When BaSr₂MgTe₄ (#74) is calculated with PBEsol, the hole mass (harmonic mean over directions) is 0.301 m_e and the energy relative to the P2/m order with 46% unlike pairs is 0.042 meV/atom.